{"compound": "HfZrMoN₃", "space_group": "P-6m2", "system": "niobium dopant on a zirconium site (site 1 of 2), 1 in 8", "method": "BEEF-vdW", "density of states within about 0.4 eV of the Fermi energy [states/eV per atom]": 0.530}
{"compound": "La₂PdCuGe₂", "space_group": "P-6m2", "system": "neutral copper vacancy, 24-atom cell", "method": "HSE12", "density of states within about 0.4 eV of the Fermi energy [states/eV per atom]": 0.327}
{"compound": "AuZn₅", "space_group": "P-62m", "method": "GGA-PBEsol", "density of states within about 0.4 eV of the Fermi energy [states/eV per atom]": 0.182}
{"compound": "Ti₂NiAs", "space_group": "P-1", "system": "lead dopant on an arsenic site, 1 in 8", "method": "SOGGA", "density of states within about 0.4 eV of the Fermi energy [states/eV per atom]": 0.916}
{"compound": "CaMg₃", "space_group": "P6₃/mmc", "system": "strontium dopant on a calcium site, 1 in 12", "method": "r2SCAN+SOC", "density of states within about 0.4 eV of the Fermi energy [states/eV per atom]": 0.554}
{"compound": "Fe₆PtPdNi₂", "space_group": "P4mm", "system": "chromium dopant on an iron site (site 3 of 6), 16.7% Cr", "method": "HSE", "remark": "doubtful: it relaxed to a cell whose proportions differ from the given one's by over 8%", "density of states within about 0.4 eV of the Fermi energy [states/eV per atom]": 0.367, "spin polarisation of the electronic states near the Fermi level [%]": -24.73, "net magnetic moment of the simulation cell (spin only) [Bohr magnetons]": 22.33, "largest local spin magnetic moment μ_spin [Bohr magnetons]": 3.816}
{"compound": "Pd₃Au₂Mg", "space_group": "Cmmm", "method": "GGA-PBEsol", "density of states within about 0.4 eV of the Fermi energy [states/eV per atom]": 0.480}
{"compound": "ordered SrCuSi₁.₇₅Ge₀.₂₅", "space_group": "Cm", "method": "GAM", "density of states within about 0.4 eV of the Fermi energy [states/eV per atom]": 0.360}
{"compound": "D019 WCo₃", "system": "aluminum dopant on a tungsten site, 1 in 6", "method": "HSE12s", "remark": "doubtful: the cell isn't fully relaxed", "density of states within about 0.4 eV of the Fermi energy [states/eV per atom]": 0.300, "spin polarisation of the electronic states near the Fermi level [%]": -3.78, "net magnetic moment of the simulation cell (spin only) [Bohr magnetons]": 41.3, "largest local spin magnetic moment μ_spin [Bohr magnetons]": 2.535}
{"compound": "Mg3Y3Cu2Zn", "space_group": "P31m", "system": "Pd substituting for Cu, 1 in 6", "method": "sX-LDA", "density of states within about 0.4 eV of the Fermi energy [states/eV per atom]": 0.710}
{"compound": "GST124 (GeSb₂Te₄)", "space_group": "R-3m", "method": "GGA-PBEsol", "density of states within about 0.4 eV of the Fermi energy [states/eV per atom]": 0.463}
{"compound": "Sc6IrAg5", "space_group": "Cmmm", "method": "HISS", "density of states within about 0.4 eV of the Fermi energy [states/eV per atom]": 0.507}
{"compound": "Zr3W3Al2C4", "space_group": "P-3m1", "system": "Hf substituting for Zr (6-fold site), 1 in 12", "method": "GGA-PBEsol", "density of states within about 0.4 eV of the Fermi energy [states/eV per atom]": 0.371}
{"compound": "Ta2NbW3", "space_group": "Cmmm", "system": "neutral Ta-on-Nb antisite, 36-atom cell", "method": "GGA-PBEsol", "density of states within about 0.4 eV of the Fermi energy [states/eV per atom]": 0.701}
{"compound": "Ca₂Ir₃O₈", "space_group": "R-3m", "system": "sodium dopant on a calcium site, 1 in 4", "method": "r²SCAN", "density of states within about 0.4 eV of the Fermi energy [states/eV per atom]": 0.594}
{"compound": "BaPd₃Ge", "space_group": "Imma", "method": "HSE", "density of states within about 0.4 eV of the Fermi energy [states/eV per atom]": 0.352}
{"compound": "TiPt₄Se₈Te₂", "space_group": "P3m1", "system": "neutral titanium on the platinum site (site 4 of 4), 45-atom cell", "method": "mBEEF", "density of states within about 0.4 eV of the Fermi energy [states/eV per atom]": 0.389, "spin polarisation of the electronic states near the Fermi level [%]": 12.15, "net magnetic moment of the simulation cell (spin only) [Bohr magnetons]": 0.379, "largest local spin magnetic moment μ_spin [Bohr magnetons]": 0.162}
{"compound": "luzonite Cu₃AsS₄", "system": "platinum dopant on an arsenic site, 1 in 4", "method": "HSE12", "density of states within about 0.4 eV of the Fermi energy [states/eV per atom]": 0.087}
{"compound": "Ta₃Bi₂S₆", "space_group": "P6₃/mcm", "system": "molybdenum dopant on a bismuth site, 1 in 8", "method": "TM", "density of states within about 0.4 eV of the Fermi energy [states/eV per atom]": 0.386, "spin polarisation of the electronic states near the Fermi level [%]": 5.77, "net magnetic moment of the simulation cell (spin only) [Bohr magnetons]": 2.88, "largest local spin magnetic moment μ_spin [Bohr magnetons]": 2.937}
{"compound": "Ba₄Ni", "space_group": "Fdd2", "system": "neutral hydrogen interstitial, 30-atom cell", "method": "GGA-PBEsol", "density of states within about 0.4 eV of the Fermi energy [states/eV per atom]": 0.932}
{"compound": "La₂RhPtZn₄", "space_group": "Amm2", "system": "neutral platinum vacancy, 32-atom cell", "method": "HSE", "density of states within about 0.4 eV of the Fermi energy [states/eV per atom]": 0.392}
{"compound": "Ba₃Cu₄Sb₄", "space_group": "C2/m", "method": "HSE", "density of states within about 0.4 eV of the Fermi energy [states/eV per atom]": 0.139}
{"compound": "Ta₃WCu₄Al₄", "space_group": "Cm", "system": "neutral tantalum vacancy (next to 7 Al, 5 Cu and 4 Ta), 36-atom cell", "method": "GGA-PBEsol", "density of states within about 0.4 eV of the Fermi energy [states/eV per atom]": 0.473}
{"compound": "Rh3Sn", "space_group": "Pm-3m", "method": "mTASK", "density of states within about 0.4 eV of the Fermi energy [states/eV per atom]": 0.865}